Relaxed structures from a DFT study of these cases:
- an O vacancy with added NH near the interface of amorphous SiO2 on β-Ga2O3(-201)
- an O vacancy near the interface of amorphous SiO2 on β-Ga2O3(-201)

They can include metastable forms and reference structures, such as a clean host or a free molecule. Learned potentials proposed many of the starting structures, and made any amorphous part.

A periodic cell (Ga60HNO155Si33), relaxed in r2SCAN:
250
Lattice="10.5862 0 0 0.3246 10.5813 0 0 0 27.0751" pbc="T T T"
Ga 4.098 6.832 0.323
Ga 7.995 0.589 0.382
Ga 10.267 2.886 0.645
Ga 1.766 4.756 0.696
O 9.785 1.103 0.841
O 3.518 5.156 0.855
O 5.825 7.168 0.909
O 8.05 9.388 0.892
O 1.425 3.026 1.137
O 8.979 6.541 1.052
O 2.064 0.333 1.231
Ga 6.378 8.835 1.327
O 10.767 8.888 1.262
O 6.94 1.635 1.417
O 3.028 7.997 1.386
O 4.114 2.372 1.484
O 6.297 4.469 1.463
O 5.131 10.104 1.518
O 9.07 3.859 1.57
O 0.835 5.974 1.683
Ga 4.562 4.079 2.226
Ga 0.156 0.071 2.284
Ga 5.316 1.203 2.345
Ga 7.445 3.232 2.31
Ga 6.587 6.098 2.335
Ga 9.041 8.445 2.264
Ga 2.476 2.086 2.42
Ga 1.477 7.536 2.44
Ga 3.526 9.599 2.424
Ga 9.698 5.452 2.538
O 7.21 7.985 2.974
O 0.792 1.512 3.326
O 1.71 9.301 3.333
O 9.526 10.042 3.257
O 2.988 3.664 3.418
O 5.084 5.665 3.394
O 10.055 7.275 3.412
O 3.49 0.73 3.466
O 5.785 2.863 3.46
O 7.961 5.302 3.451
O 6.366 0.082 3.632
O 8.536 2.267 3.652
O 0.138 4.367 3.733
O 4.545 8.52 3.671
O 2.324 6.518 3.791
Ga 8.034 0.592 4.163
Ga 10.23 2.672 4.207
Ga 1.849 4.803 4.248
Ga 4.049 6.858 4.271
Ga 6.204 9.024 4.26
Ga 1.544 9.4 5.229
Ga 3.408 0.919 5.313
Ga 5.589 3.068 5.267
Ga 7.775 5.206 5.296
Ga 9.943 7.295 5.281
O 3.217 9.817 5.847
O 5.093 1.392 5.871
O 7.282 3.535 5.865
O 9.466 5.626 5.892
O 1.031 7.748 5.859
O 0.053 0.021 6.001
O 7.89 0.698 6.039
O 6.575 6.402 6.002
O 8.723 8.489 5.96
O 2.251 2.129 6.082
O 10.089 2.797 6.078
O 4.436 4.24 6.087
O 1.677 4.898 6.11
O 3.846 7.011 6.111
O 6.013 9.141 6.078
Ga 9.392 10.013 7.007
Ga 6.094 0.34 7.11
Ga 0.693 1.544 7.084
Ga 8.298 2.443 7.073
Ga 2.886 3.656 7.123
Ga 10.5 4.527 7.121
Ga 5.053 5.779 7.101
Ga 2.082 6.645 7.097
Ga 7.204 7.892 7.082
Ga 4.233 8.777 7.122
O 7.629 9.641 8.035
O 9.496 1.194 8.074
O 3.278 5.394 8.132
O 0.538 6.058 8.141
O 5.446 7.524 8.099
O 2.681 8.18 8.112
O 4.85 10.337 8.095
O 6.773 1.856 8.16
O 1.091 3.298 8.17
O 8.946 3.927 8.184
O 10.404 8.931 8.238
O 1.697 0.471 8.316
O 6.114 4.723 8.308
O 8.259 6.791 8.274
O 3.913 2.597 8.37
Ga 9.941 7.259 8.835
Ga 1.506 9.374 8.847
Ga 5.594 3.071 8.925
Ga 7.785 5.138 8.942
Ga 3.378 0.924 8.957
Ga 9.349 1.31 9.912
Ga 7.46 9.716 9.884
Ga 3.133 5.486 9.991
Ga 5.266 7.605 9.973
Ga 0.916 3.42 10.05
O 7.003 8.021 10.371
O 9.144 10.218 10.388
O 4.827 5.904 10.504
O 0.403 1.75 10.582
O 2.613 3.842 10.616
O 5.922 0.234 10.665
O 9.82 7.292 10.694
O 4.17 8.858 10.684
O 1.307 9.403 10.681
O 3.142 1.103 10.774
O 5.639 3.207 10.782
O 7.668 5.207 10.811
O 2.015 6.73 10.765
O 10.317 4.543 10.978
O 8.289 2.239 11.239
Ga 7.963 7.026 11.64
Ga 10.211 9.146 11.598
Ga 6.431 1.673 11.683
Ga 0.478 6.15 11.695
Ga 2.664 8.333 11.735
Ga 1.473 0.675 11.893
Ga 5.769 4.899 11.899
Ga 4.629 10.399 11.921
Ga 3.552 2.767 11.988
Ga 8.694 4.125 12.086
O 8.625 8.653 12.453
O 10.367 0.14 12.633
O 6.336 6.545 12.623
O 4.835 1.56 12.684
O 2.921 9.976 12.681
O 0.704 7.868 12.827
Ga 9.11 1.38 12.925
O 1.949 2.269 12.929
O 4.171 4.376 12.856
O 1.407 5.139 13.021
O 8.951 5.98 13.019
O 3.623 7.269 13.015
O 5.677 9.39 13.169
O 7.447 0.747 13.291
H 6.453 2.96 13.283
N 6.957 3.853 13.264
O 9.706 3.054 13.355
Ga 7.458 9.524 13.535
Ga 3.083 5.661 13.588
Ga 0.858 3.506 13.735
Ga 5.345 7.664 13.72
Si 8.434 6.668 14.479
Si 0.587 7.937 14.463
O 7.372 7.911 14.559
O 0.92 9.435 14.939
Si 7.037 4.022 15.007
O 1.653 6.872 15.055
O 9.787 7.354 15.071
O 7.865 5.387 15.33
O 0.752 4.187 15.443
O 4.814 7.281 15.414
O 9.268 0.451 15.601
O 7.676 2.634 15.599
O 5.542 4.089 15.671
O 3.136 5.185 15.681
Si 1.49 5.509 15.948
Si 0.501 10.492 16.082
O 1.154 1.201 16.283
Si 8.124 1.313 16.411
O 3.254 2.82 16.453
Si 4.16 4.151 16.483
Si 4.845 8.082 16.77
O 3.901 9.429 16.84
O 6.869 0.395 16.89
O 6.373 8.526 17.156
Si 2.109 2.052 17.306
O 0.906 5.952 17.362
O 0.512 9.614 17.428
O 8.931 1.728 17.741
O 4.382 4.624 18.021
O 4.235 7.202 18.009
Si 6.749 9.843 18.003
O 2.984 1.094 18.245
O 8.089 4.159 18.182
O 1.276 3.004 18.327
Si 3.801 10.156 18.3
Si 10.733 6.306 18.748
O 9.111 6.457 18.699
Si 4.832 5.968 18.846
O 6.441 6.136 18.8
O 5.359 10.192 18.825
Si 8.449 2.749 18.88
Si 0.991 9.248 18.931
O 7.991 9.571 19.018
Si 7.873 5.487 19.093
O 2.583 9.463 19.146
O 0.727 7.699 19.27
O 7.07 2.219 19.559
Si 0.612 3.494 19.735
O 0.52 5.107 19.75
O 10.553 10.137 19.837
O 9.707 2.873 19.882
Si 9.005 9.832 20.267
O 4.285 5.988 20.367
O 7.874 5.002 20.636
O 8.104 0.483 21.118
Si 6.936 1.582 21.055
O 1.417 3.098 21.057
O 5.482 0.915 21.276
O 9.102 8.583 21.299
O 3.309 10.32 21.727
Si 7.283 4.383 22.018
Si 4.379 5.636 21.963
O 7.312 2.765 22.084
Si 4.137 0.845 22.173
O 3.541 2.328 22.21
O 5.72 4.757 22.168
Si 2.333 3.37 22.355
O 3.023 4.832 22.362
O 0.884 8.818 22.537
Si 9.821 8.683 22.758
Si 2.162 9.808 22.823
O 4.512 6.915 22.949
O 8.257 4.952 23.163
O 1.185 0.613 23.308
O 9.273 10.033 23.488
O 9.316 7.373 23.569
O 4.576 0.516 23.692
O 1.452 3.124 23.722
O 3.067 9.216 24.02
Si 8.269 6.247 24.132
O 6.733 6.668 24.272
Si 0.911 1.748 24.401
Si 5.219 7.199 24.414
O 9.918 1.62 24.748
O 5.518 8.777 24.708
Si 4.403 9.916 24.658
Si 8.994 0.255 24.891
O 8.733 5.809 25.599
O 4.274 6.666 25.596
O 7.674 0.725 25.663
O 1.653 1.452 25.827
O 9.928 9.697 25.895
O 4.072 10.515 26.125
O 0.248 7.229 26.303
O 1.804 9.39 26.326
Si 2.248 0.189 26.673
O 10.719 4.626 26.706
Si 0.376 8.782 26.687
Si 9.802 6.039 26.765

A periodic cell (Ga60HNO155Si33, charge +3, net moment 1 μB), relaxed in r2SCAN:
250
Lattice="10.5862 0 0 0.3246 10.5813 0 0 0 27.0751" pbc="T T T"
Ga 4.1 6.82 0.281
Ga 7.996 0.592 0.351
Ga 10.279 2.893 0.591
Ga 1.759 4.777 0.689
O 9.772 1.121 0.857
O 3.517 5.161 0.902
O 5.817 7.165 0.906
O 8.05 9.402 0.907
O 1.438 3.038 1.141
O 8.967 6.542 1.057
O 2.084 0.374 1.222
Ga 6.375 8.833 1.271
O 10.765 8.896 1.266
O 6.925 1.63 1.41
O 3.04 7.996 1.371
O 6.28 4.483 1.495
O 5.145 10.122 1.514
O 4.15 2.401 1.55
O 9.086 3.85 1.559
O 0.837 5.979 1.701
Ga 0.123 0.072 2.269
Ga 7.458 3.232 2.254
Ga 4.555 4.221 2.299
Ga 6.62 6.131 2.329
Ga 9.037 8.447 2.258
Ga 5.392 1.129 2.417
Ga 1.474 7.56 2.414
Ga 3.517 9.606 2.371
Ga 2.371 2.079 2.462
Ga 9.697 5.459 2.526
O 7.201 7.991 2.974
O 1.719 9.329 3.32
O 9.527 10.037 3.283
O 3.504 0.792 3.436
O 0.749 1.506 3.352
O 5.684 2.843 3.436
O 2.986 3.667 3.39
O 7.962 5.302 3.447
O 5.11 5.716 3.434
O 10.043 7.287 3.416
O 6.382 0.08 3.69
O 8.48 2.28 3.659
O 10.714 4.372 3.727
O 4.527 8.575 3.678
O 2.322 6.539 3.779
Ga 8.06 0.587 4.2
Ga 10.179 2.695 4.198
Ga 1.832 4.828 4.218
Ga 4.03 6.914 4.263
Ga 6.206 9.007 4.265
Ga 1.526 9.432 5.211
Ga 3.399 0.938 5.299
Ga 5.569 3.062 5.273
Ga 7.759 5.217 5.284
Ga 9.923 7.331 5.276
O 5.074 1.395 5.893
O 7.252 3.545 5.861
O 9.441 5.663 5.893
O 1.016 7.783 5.858
O 3.2 9.85 5.853
O 0.042 0.034 6.028
O 6.576 6.406 6.038
O 8.722 8.517 6.016
O 7.879 0.713 6.072
O 2.237 2.137 6.077
O 10.061 2.811 6.068
O 4.418 4.246 6.075
O 1.661 4.918 6.079
O 3.84 7.042 6.108
O 6.01 9.158 6.092
Ga 6.093 0.348 7.122
Ga 0.668 1.563 7.081
Ga 8.283 2.455 7.082
Ga 2.865 3.669 7.096
Ga 10.484 4.551 7.074
Ga 5.04 5.78 7.086
Ga 2.064 6.675 7.059
Ga 7.201 7.918 7.103
Ga 4.225 8.797 7.101
Ga 9.389 10.045 7.062
O 9.485 1.222 8.103
O 1.073 3.323 8.132
O 3.253 5.413 8.082
O 0.532 6.07 8.132
O 5.439 7.55 8.088
O 2.686 8.194 8.136
O 7.607 9.68 8.104
O 6.745 1.869 8.183
O 8.933 3.96 8.156
O 4.858 10.333 8.157
O 1.682 0.5 8.348
O 8.222 6.835 8.335
O 10.406 8.956 8.292
O 3.878 2.617 8.397
O 6.054 4.72 8.359
Ga 9.934 7.268 8.83
Ga 3.361 0.941 8.944
Ga 7.755 5.145 8.896
Ga 1.511 9.395 8.861
Ga 5.568 3.05 8.97
Ga 3.037 5.556 9.903
Ga 5.243 7.708 9.913
Ga 9.291 1.388 9.953
Ga 0.868 3.477 9.983
Ga 7.447 9.841 9.957
O 9.156 10.272 10.433
O 0.398 1.804 10.549
O 4.709 6.04 10.45
O 6.921 8.155 10.483
O 2.563 3.908 10.565
O 1.924 6.765 10.721
O 9.795 7.332 10.693
O 4.125 8.928 10.704
O 1.356 9.483 10.738
O 3.204 1.107 10.831
O 7.576 5.235 10.772
O 6.019 0.416 10.895
O 5.425 3.213 10.871
O 10.285 4.571 10.949
O 8.184 2.436 11.012
Ga 7.967 7.033 11.597
Ga 10.204 9.201 11.616
Ga 5.665 5.003 11.678
Ga 0.406 6.168 11.727
Ga 2.618 8.256 11.705
Ga 1.399 0.817 11.835
Ga 4.775 10.383 11.815
Ga 3.54 2.897 11.886
Ga 6.59 1.925 11.995
Ga 8.7 4.056 11.963
O 8.647 8.65 12.478
O 6.343 6.441 12.64
O 2.944 10.046 12.629
O 10.415 0.163 12.687
O 4.765 1.576 12.847
O 4.214 4.432 12.841
O 0.734 7.888 12.824
O 1.985 2.321 12.899
O 8.992 5.969 12.944
O 1.434 5.152 12.976
O 3.62 7.301 12.996
N 7.079 3.552 13.184
O 5.653 9.392 13.194
O 9.711 2.98 13.336
O 7.515 0.72 13.39
Ga 7.45 9.49 13.534
Ga 9.26 1.221 13.572
Ga 3.088 5.694 13.64
Ga 0.849 3.547 13.704
Ga 5.377 7.619 13.729
H 4.69 1.555 13.81
Si 8.432 6.602 14.418
O 7.346 7.838 14.504
Si 0.584 7.901 14.466
Si 7.037 3.896 14.928
O 0.949 9.4 14.944
O 1.654 6.831 15.038
O 9.768 7.32 15.029
O 7.843 5.287 15.198
O 0.742 4.176 15.418
O 4.781 7.236 15.391
O 9.376 0.54 15.51
O 5.53 3.994 15.536
O 7.712 2.563 15.585
O 3.143 5.147 15.645
Si 1.496 5.474 15.962
Si 0.594 10.46 16.109
O 1.252 1.145 16.288
O 3.292 2.781 16.392
Si 4.193 4.116 16.437
Si 8.157 1.275 16.451
Si 4.852 8.031 16.763
O 3.921 9.389 16.826
O 6.953 0.286 16.852
O 6.396 8.461 17.095
Si 2.195 2.022 17.32
O 0.931 5.927 17.366
O 0.468 9.596 17.436
O 8.998 1.677 17.741
O 4.453 4.588 17.955
O 4.261 7.152 18.001
Si 6.793 9.741 17.991
O 3.114 1.083 18.226
O 8.167 4.112 18.172
O 1.345 2.972 18.313
Si 3.845 10.119 18.294
O 9.152 6.415 18.717
Si 4.879 5.92 18.837
O 6.486 6.084 18.768
Si 10.771 6.27 18.775
O 5.409 10.102 18.803
Si 8.518 2.711 18.896
Si 0.991 9.229 18.95
O 8.034 9.476 18.992
Si 7.915 5.435 19.095
O 2.581 9.483 19.11
O 0.768 7.673 19.265
O 7.128 2.171 19.53
Si 0.689 3.451 19.743
O 0.586 5.063 19.753
O 10.547 10.106 19.85
O 9.787 2.818 19.88
O 4.322 5.926 20.348
Si 9 9.768 20.279
O 7.893 4.936 20.628
Si 6.922 1.549 21.03
O 1.522 3.032 21.033
O 8.041 0.4 21.11
O 5.429 0.958 21.202
O 9.118 8.523 21.305
O 3.286 10.329 21.734
Si 7.294 4.338 22.02
Si 4.398 5.606 21.961
O 7.322 2.719 22.065
Si 4.15 0.816 22.186
O 5.737 4.728 22.174
O 3.551 2.285 22.393
Si 2.354 3.346 22.386
O 3.039 4.808 22.358
O 0.886 8.804 22.549
Si 9.828 8.645 22.768
Si 2.155 9.802 22.836
O 4.521 6.894 22.947
O 8.262 4.919 23.164
O 1.17 0.593 23.352
O 9.261 9.996 23.488
O 4.705 0.366 23.636
O 9.329 7.341 23.59
O 1.392 3.137 23.707
O 3.07 9.206 24.029
Si 8.266 6.218 24.124
O 6.737 6.662 24.264
Si 0.857 1.764 24.388
Si 5.208 7.14 24.427
O 9.861 1.63 24.726
Si 4.413 9.885 24.666
Si 8.963 0.25 24.866
O 5.453 8.695 24.88
O 8.712 5.782 25.605
O 4.266 6.523 25.584
O 7.639 0.708 25.651
O 1.564 1.494 25.853
O 9.918 9.729 25.913
O 3.717 0.026 26.081
O 0.232 7.239 26.314
O 1.803 9.402 26.342
Si 2.217 0.226 26.642
O 10.726 4.637 26.71
Si 0.366 8.797 26.676
Si 9.783 6.045 26.75

A periodic cell (Ga60HNO155Si33, charge +3, net moment 1 μB), relaxed in r2SCAN:
250
Lattice="10.5862 0 0 0.3246 10.5813 0 0 0 27.0751" pbc="T T T"
Ga 8.003 0.592 0.348
Ga 4.106 6.823 0.282
Ga 10.29 2.893 0.579
Ga 1.766 4.782 0.681
O 9.778 1.123 0.855
O 3.524 5.165 0.907
O 5.824 7.167 0.907
O 8.059 9.404 0.912
O 1.445 3.045 1.141
O 8.972 6.537 1.051
O 2.084 0.38 1.222
Ga 6.383 8.835 1.268
O 10.768 8.897 1.264
O 6.936 1.63 1.413
O 3.049 8.002 1.369
O 4.159 2.403 1.548
O 6.291 4.485 1.493
O 5.154 10.126 1.508
O 9.101 3.847 1.56
O 0.85 5.983 1.7
Ga 7.469 3.234 2.248
Ga 0.134 0.075 2.264
Ga 4.565 4.224 2.297
Ga 6.632 6.133 2.326
Ga 9.046 8.452 2.262
Ga 5.401 1.13 2.415
Ga 1.484 7.564 2.41
Ga 3.527 9.609 2.365
Ga 2.379 2.083 2.458
Ga 9.71 5.462 2.516
O 7.211 7.992 2.975
O 0.759 1.51 3.349
O 1.732 9.331 3.318
O 9.538 10.043 3.284
O 3.519 0.795 3.431
O 5.696 2.845 3.435
O 2.999 3.669 3.389
O 7.976 5.305 3.444
O 5.123 5.718 3.436
O 10.054 7.29 3.415
O 6.389 0.082 3.693
O 8.488 2.288 3.661
O 0.14 4.382 3.729
O 4.539 8.579 3.678
O 2.336 6.546 3.778
Ga 8.068 0.593 4.193
Ga 10.19 2.703 4.186
Ga 1.847 4.835 4.212
Ga 4.045 6.917 4.265
Ga 6.218 9.007 4.268
Ga 1.553 9.427 5.208
Ga 3.428 0.933 5.293
Ga 5.589 3.066 5.268
Ga 7.775 5.223 5.278
Ga 9.943 7.329 5.274
O 5.099 1.401 5.898
O 7.27 3.551 5.862
O 9.457 5.662 5.894
O 1.035 7.783 5.861
O 3.224 9.85 5.857
O 0.064 0.031 6.022
O 6.596 6.409 6.042
O 8.739 8.514 6.015
O 7.897 0.72 6.07
O 2.266 2.138 6.061
O 10.082 2.814 6.061
O 4.44 4.25 6.072
O 1.689 4.924 6.077
O 3.862 7.044 6.112
O 6.027 9.156 6.098
Ga 9.407 10.04 7.046
Ga 6.115 0.355 7.127
Ga 0.701 1.562 7.051
Ga 8.301 2.46 7.071
Ga 2.893 3.67 7.084
Ga 10.508 4.554 7.066
Ga 5.061 5.783 7.089
Ga 2.089 6.676 7.068
Ga 7.216 7.92 7.109
Ga 4.25 8.796 7.115
O 9.51 1.227 8.084
O 1.112 3.323 8.105
O 3.288 5.415 8.095
O 0.549 6.074 8.122
O 5.461 7.541 8.11
O 2.703 8.203 8.128
O 7.63 9.691 8.1
O 6.78 1.874 8.211
O 8.961 3.946 8.169
O 4.88 10.339 8.157
O 1.696 0.511 8.346
O 6.079 4.709 8.348
O 8.246 6.832 8.33
O 10.417 8.966 8.294
O 3.897 2.612 8.392
Ga 9.956 7.271 8.827
Ga 1.528 9.399 8.85
Ga 3.38 0.938 8.945
Ga 7.773 5.145 8.88
Ga 5.578 3.053 8.986
Ga 9.343 1.384 9.913
Ga 0.95 3.484 9.942
Ga 3.156 5.544 9.929
Ga 5.314 7.649 9.957
Ga 7.46 9.871 9.95
O 9.172 10.297 10.441
O 0.422 1.839 10.543
O 4.827 5.969 10.504
O 6.994 8.167 10.451
O 2.624 3.903 10.563
O 2.022 6.78 10.69
O 9.844 7.347 10.693
O 4.2 8.906 10.71
O 1.39 9.486 10.727
O 3.206 1.091 10.835
O 7.653 5.202 10.766
O 6.025 0.438 10.889
O 5.441 3.185 10.879
O 10.391 4.633 10.857
O 8.33 2.345 11.24
Ga 8.004 7.076 11.609
Ga 10.245 9.204 11.613
Ga 0.52 6.205 11.684
Ga 2.677 8.276 11.692
Ga 1.44 0.824 11.827
Ga 4.809 10.367 11.824
Ga 3.539 2.929 11.93
Ga 8.857 4.169 11.864
Ga 5.778 4.944 11.854
Ga 6.519 1.944 12.037
O 8.695 8.671 12.497
O 10.424 0.219 12.644
O 6.378 6.549 12.593
O 2.977 10.055 12.627
O 0.765 7.886 12.808
O 4.717 1.573 12.871
O 1.964 2.347 12.895
O 4.202 4.451 12.899
O 8.973 5.943 12.924
Ga 9.149 1.417 13.037
O 1.472 5.173 12.968
O 3.648 7.327 13
N 6.791 3.622 13.188
O 5.71 9.429 13.222
O 9.679 3.153 13.306
O 7.493 0.748 13.357
Ga 7.518 9.508 13.588
Ga 0.857 3.586 13.722
Ga 3.101 5.75 13.713
Ga 5.41 7.658 13.731
H 4.637 1.525 13.833
Si 8.427 6.565 14.419
O 7.388 7.84 14.529
Si 0.589 7.889 14.454
Si 6.966 3.863 14.948
O 0.912 9.389 14.919
O 1.684 6.834 15.032
O 9.798 7.234 15.003
O 7.809 5.248 15.164
O 0.721 4.207 15.423
O 4.787 7.213 15.369
O 9.27 0.397 15.568
O 7.673 2.536 15.557
O 5.486 3.968 15.611
O 3.124 5.147 15.706
Si 1.481 5.494 15.986
Si 0.493 10.431 16.096
O 1.149 1.133 16.276
Si 8.118 1.232 16.417
O 3.217 2.758 16.392
Si 4.138 4.075 16.492
O 6.863 0.301 16.849
Si 4.825 8 16.755
O 3.88 9.346 16.817
O 6.358 8.446 17.1
Si 2.107 1.986 17.304
O 0.889 5.966 17.369
O 0.487 9.527 17.416
O 8.929 1.67 17.724
O 4.392 4.533 18.015
O 4.218 7.098 17.967
Si 6.741 9.747 17.98
O 3.027 1.038 18.199
O 8.129 4.116 18.162
O 1.289 2.955 18.308
Si 3.793 10.085 18.282
O 9.103 6.42 18.713
Si 4.833 5.893 18.845
O 6.437 6.064 18.767
Si 10.72 6.272 18.785
O 5.353 10.088 18.797
Si 8.466 2.703 18.872
Si 0.964 9.203 18.943
O 7.988 9.486 18.981
Si 7.874 5.43 19.091
O 2.558 9.433 19.125
O 0.72 7.659 19.31
O 7.074 2.187 19.525
Si 0.631 3.434 19.734
O 0.53 5.046 19.738
O 10.515 10.106 19.816
O 9.729 2.804 19.869
Si 8.969 9.778 20.254
O 4.282 5.942 20.358
O 7.86 4.94 20.627
Si 6.891 1.553 21.02
O 1.469 3.032 21.031
O 8.02 0.413 21.092
O 5.402 0.95 21.195
O 9.087 8.537 21.291
O 3.255 10.327 21.728
Si 7.261 4.336 22.015
Si 4.364 5.606 21.964
O 7.286 2.718 22.064
Si 4.119 0.816 22.172
O 5.704 4.729 22.172
O 3.515 2.284 22.371
Si 2.317 3.345 22.372
O 3.005 4.806 22.356
O 0.858 8.807 22.54
Si 9.799 8.65 22.75
Si 2.13 9.798 22.831
O 4.495 6.89 22.955
O 8.229 4.916 23.162
O 1.149 0.586 23.363
O 9.234 9.996 23.484
O 4.673 0.369 23.625
O 9.304 7.342 23.572
O 1.367 3.135 23.703
O 3.046 9.201 24.023
Si 8.247 6.219 24.114
O 6.721 6.669 24.272
Si 0.834 1.765 24.387
Si 5.19 7.141 24.427
O 9.838 1.631 24.726
Si 4.388 9.887 24.655
Si 8.944 0.248 24.86
O 5.428 8.699 24.879
O 8.71 5.784 25.594
O 4.255 6.52 25.588
O 7.623 0.702 25.655
O 1.537 1.503 25.86
O 9.908 9.731 25.91
O 3.7 0.038 26.071
O 0.228 7.243 26.308
O 1.794 9.409 26.344
Si 2.204 0.235 26.638
O 0.143 4.641 26.705
Si 9.78 6.046 26.737
Si 0.358 8.8 26.671
